Simulation summary

CaSn3/SiGe(110) stack / r²SCAN with HSE06 band edges (remark: this method failed its lab check) / Schottky barrier to the conduction band: 0.83 eV / Schottky barrier to the valence band: 0.20 eV
Ca/BP(001) stack / r²SCAN with HSE06 band edges (remark: this method failed a lab check: a barrier's change between two contacts on one III–V crystal; this method failed a lab check: a barrier's change between two nitrides or other such compounds on Si or Ge) / Schottky barrier to the conduction band: 0.64 eV / Schottky barrier to the valence band: 1.31 eV
Zr5Si3/Si(110) stack, with Mg segregation / r²SCAN with HSE06 band edges (remark: this method failed its lab check) / Schottky barrier to the conduction band: 0.52 eV / Schottky barrier to the valence band: 0.60 eV
cubic Ac(100)/tetragonal ZnAl2Se4(100) stack / r²SCAN+rVV10 with HSE06 band edges (remark: this method failed a lab check: a barrier's change between two metals on one substrate) / Schottky barrier to the conduction band: 0.86 eV / Schottky barrier to the valence band: 2.37 eV
P63/mmc C(0001) on P63/mmc WS2(0001) / r²SCAN+rVV10 with HSE06 band edges (remark: this method failed a lab check: a barrier's change between two metals on one substrate) / Schottky barrier to the conduction band: 0.39 eV / Schottky barrier to the valence band: 1.11 eV
CoSi2/Si(001) stack, with H segregation / r²SCAN with HSE06 band edges (remark: this method failed its lab check) / Schottky barrier to the conduction band: 0.58 eV / Schottky barrier to the valence band: 0.53 eV
InP3/diamond(111) stack / r²SCAN with HSE06 band edges (remark: this method failed its lab check) / Schottky barrier to the conduction band: 3.89 eV / Schottky barrier to the valence band: 1.41 eV
TaNi2 on InP(001) / r²SCAN with HSE06 band edges (remark: this method failed its lab check) / Schottky barrier to the conduction band: 0.32 eV / Schottky barrier to the valence band: 1.01 eV
cubic Ag(110)/orthorhombic Sr2SnS4(010) stack / r²SCAN+rVV10 with HSE06 band edges (remark: this method failed a lab check: a barrier's change between two metals on one substrate) / Schottky barrier to the conduction band: 1.34 eV / Schottky barrier to the valence band: 2.25 eV
Os(0001)–1L GaSe interface / r²SCAN+rVV10 with HSE06 band edges (remark: this method failed a lab check: a barrier's change between two contacts, against spectra) / Schottky barrier to the conduction band: 0.833 eV / Schottky barrier to the valence band: 2.155 eV
orthorhombic NiSb2(010)/cubic Dy2O3(110) stack / r²SCAN+rVV10 with HSE06 band edges (remark: this method failed a lab check: a barrier's change between two metals on one substrate; 4f levels left out) / Schottky barrier to the conduction band: 1.91 eV / Schottky barrier to the valence band: 3.59 eV
Lu3Si5 on Ga2AsSb(110) / r²SCAN with HSE06 band edges (remark: this method failed a lab check: a barrier's change between two contacts on one III–V crystal; this method failed a lab check: a barrier's change between two nitrides or other such compounds on Si or Ge) / Schottky barrier to the conduction band: -0.03 eV / Schottky barrier to the valence band: 0.44 eV
tetragonal YSi2(001)/orthorhombic AgCuS(010) stack / r²SCAN+rVV10 with HSE06 band edges (remark: this method failed a lab check: a barrier's change between two metals on one substrate) / Schottky barrier to the conduction band: 0.50 eV / Schottky barrier to the valence band: 0.63 eV
Sm0.9Si0.1O1.55 in contact with 4H-SiC / r²SCAN with hybrid band edges (remark: a learned potential made the glass; this method failed a lab check: barrier for electrons; 4f levels left out) / ΔE_c (insulator relative to the semiconductor): 0.27 eV
orthorhombic Co2Si(101)/tetragonal SnO2(110) stack / r²SCAN+rVV10 with HSE06 band edges (remark: this method failed a lab check: a barrier's change between two metals on one substrate) / Schottky barrier to the conduction band: -0.13 eV / Schottky barrier to the valence band: 2.98 eV
MoIr3/InGaAs2(001) stack / r²SCAN with HSE06 band edges (remark: this method failed its lab check) / Schottky barrier to the conduction band: -0.01 eV / Schottky barrier to the valence band: 0.52 eV
Zr2Si/Si(111) stack, with Te segregation / r²SCAN with HSE06 band edges (remark: this method failed its lab check) / Schottky barrier to the conduction band: 0.18 eV / Schottky barrier to the valence band: 0.94 eV
InBi/c-BN(001) stack / r²SCAN with HSE06 band edges (remark: this method failed its lab check) / Schottky barrier to the conduction band: 4.49 eV / Schottky barrier to the valence band: 1.29 eV
Cr3Si on CdSe(0001) / r²SCAN with HSE06 band edges (remark: this method failed a lab check: a barrier's change between two contacts on one III–V crystal; this method failed a lab check: a barrier's change between two nitrides or other such compounds on Si or Ge) / Schottky barrier to the conduction band: -0.48 eV / Schottky barrier to the valence band: 1.89 eV
Ga2Sr2O5 in contact with Si / r²SCAN with hybrid band edges (remark: a learned potential made the glass; this method failed its lab check) / ΔE_c (insulator relative to the semiconductor): 0.602 eV / ΔE_v (barrier for holes): 3.541 eV
Rh2Si/Si(001) stack, with Zr segregation / r²SCAN with HSE06 band edges (remark: this method failed its lab check) / Schottky barrier to the conduction band: 0.62 eV / Schottky barrier to the valence band: 0.50 eV
NbN(100)–1L PdS2 interface / r²SCAN+rVV10 with HSE06 band edges (remark: the sheet didn't stay whole; this method failed a lab check: a barrier's change between two contacts, against spectra) / Schottky barrier to the conduction band: 0.871 eV / Schottky barrier to the valence band: 1.366 eV
Pm-3m NiAl(110) on I41/a CaMoO4(112) / r²SCAN+rVV10 with HSE06 band edges (remark: this method failed a lab check: a barrier's change between two metals on one substrate) / Schottky barrier to the conduction band: 0.39 eV / Schottky barrier to the valence band: 4.43 eV
Ag(111)/layered boron nitride-structured BN(0001) interface / r²SCAN+rVV10 with HSE06 band edges / Schottky barrier to the conduction band: 3.00 eV
Rh(100)–1L SnSe interface / r²SCAN+rVV10 with HSE06 band edges (remark: the sheet didn't stay whole; this method failed a lab check: a barrier's change between two contacts, against spectra) / Schottky barrier to the conduction band: 0.386 eV / Schottky barrier to the valence band: 1.159 eV
P63/mmc AuSn(10-10) on P21/c La2Si2O7(001) / r²SCAN+rVV10 with HSE06 band edges (remark: this method failed a lab check: a barrier's change between two metals on one substrate) / Schottky barrier to the conduction band: 3.46 eV / Schottky barrier to the valence band: 3.49 eV
Fm-3m NiSi2(110) on Pmc21 AlGaN2(100) [wurtzite (11-20)] / r²SCAN+rVV10 with HSE06 band edges (remark: this method failed a lab check: a barrier's change between two metals on one substrate) / Schottky barrier to the conduction band: 1.43 eV / Schottky barrier to the valence band: 2.96 eV
P21/m Nb2Se3(10-1) on Cmcm MgTi2O5(110) / r²SCAN+rVV10 with HSE06 band edges (remark: this method failed a lab check: a barrier's change between two metals on one substrate) / Schottky barrier to the conduction band: 1.51 eV / Schottky barrier to the valence band: 2.94 eV
cubic PdCu3(100)/HfO2(100) [Pca21] stack / r²SCAN+rVV10 with HSE06 band edges (remark: this method failed a lab check: a barrier's change between two metals on one substrate) / Schottky barrier to the conduction band: 1.84 eV / Schottky barrier to the valence band: 4.20 eV
cubic Nb(110)/rhombohedral Ag3AsS3(11-20) stack / r²SCAN+rVV10 with HSE06 band edges (remark: this method failed a lab check: a barrier's change between two metals on one substrate) / Schottky barrier to the conduction band: 1.55 eV / Schottky barrier to the valence band: 0.22 eV
AuAl2(111)–1L GaSe interface / r²SCAN+rVV10 with HSE06 band edges (remark: this method failed a lab check: a barrier's change between two contacts, against spectra) / Schottky barrier to the conduction band: 0.715 eV / Schottky barrier to the valence band: 2.273 eV
amorphous LuYO3 on 4H-SiC / r²SCAN with hybrid band edges (remark: a learned potential made the glass; this method failed a lab check: barrier for electrons) / ΔE_c (insulator relative to the semiconductor): -0.113 eV